Simulation summary

tetragonal Sc2Cu2In(111) surface (space group No. 127) / r2SCAN / surface energy γ: 1.4 J m-2